First-principles data

compound	space group	system	lab value	method	shear elastic modulus [GPa]	Young's modulus of elasticity [GPa]
orthorhombic Mg<sub>6</sub>Pd	Cmcm	-	-	GGA-PBE	24	61
cubic VOsIrZn	F-43m	-	-	GGA-PBE	114	298
KNaPdC2	P-3m1	-	-	r2SCAN+rVV10	15	40
calcite-type indium orthoborate	R-3c	-	-	r2SCAN+rVV10	78	204
γ-TiAl	P4/mmm	-	TiAl (L1_0 (gamma), P4/mmm): Young's modulus = 174.1 GPa (polycrystal, 298 K, single-phase, composition off-stoichiometric, electropolished, tensile test); TiAl (γ, P4/mmm): shear modulus = 70.1 GPa	r²SCAN	79	194
orthorhombic MgNiSi	Cmcm	spin-restricted	-	r²SCAN	80	200
hexagonal VMoAs<sub>2</sub>	P6<sub>3</sub>/mmc	-	-	r²SCAN	88	215
trigonal Eu<sub>2</sub>ScP<sub>2</sub>Cl	P-3m1	-	-	r²SCAN	35.6	87
LiB6	Fm-3m	-	-	GGA-PBE	185	415
hexagonal NaBeAs	P6<sub>3</sub>/mmc	-	-	r²SCAN	38	89
cubic LuIr<sub>3</sub>	Pm-3m	-	-	GGA-PBE	104	269
LiTl2CoCl6	Fm-3m	-	-	r2SCAN+rVV10	17.5	45
tetragonal BaRuSn<sub>4</sub>	I4/mcm	-	-	r²SCAN	29	74
tetragonal Be<sub>5</sub>Al<sub>3</sub>B<sub>4</sub>	I-42m	-	-	GGA-PBE	130	299
rhombohedral Li<sub>2</sub>SiTeO<sub>6</sub>	R3	-	-	r2SCAN+rVV10	51	133
rhombohedral SiBCP	R3m	-	-	GGA-PBE	159	371